Calculated properties

With rev-vdW-DF2, we obtain for SiH2 on (131)-oriented C54 TiSi2 with a mixed Si/Ti terminating layer (crystal axes chosen so that a < b < c) a shortest adsorbate-surface Si-Si bond length of 2.35 angstrom, a shortest Si–Ti bond length between adsorbate and surface of 2.66 angstrom, a shortest H–Ti bond length between adsorbate and surface of 1.91 angstrom and a longest intra-adsorbate Si-H bond length of 1.67 angstrom.

With rev-vdW-DF2, we obtain for SiHOH on a tetragonal MoSi2(110) surface terminated by both Mo and Si atoms a shortest adsorbate-surface Si-Si bond length of 2.28 angstrom, a shortest Si–Mo bond length between adsorbate and surface of 2.58 angstrom, a shortest H–Mo bond length between adsorbate and surface of 1.84 angstrom, an O-H bond length of the adsorbed species of 0.97 angstrom, an O-Si bond length of the adsorbed species of 1.66 angstrom and a Si-H bond length of the adsorbed species of 1.77 angstrom.

With rev-vdW-DF2, we obtain for atomic Si adsorbed on Ni/Si-terminated NiSi(111) precovered with 2.6 Si per nm² (1.54 nm² surface supercell) a shortest adsorbate-surface Si-Si bond length of 2.50 angstrom and a shortest Si–Ni bond length between adsorbate and surface of 2.53 angstrom.

Calculations on adsorbed SiH2CH3 on Si-terminated tetragonal WSi2(112) with rev-vdW-DF2 (remark: some starts fell apart, so it may be short-lived) yield a shortest adsorbate-surface Si-Si bond length of 2.35 angstrom, a C-H bond length of the adsorbed species of 1.10 angstrom, a C-Si bond length of the adsorbed species of 1.88 angstrom and a Si-H bond length of the adsorbed species of 1.50 angstrom.

Calculations on SiCl on Si-terminated CoSi2(111) with 16.1 preadsorbed Si atoms per nm² (1.12 nm² surface supercell) with rev-vdW-DF2 yield a shortest adsorbate-surface Si-Si bond length of 2.46 angstrom and a Si-Cl bond length of the adsorbed species of 2.08 angstrom.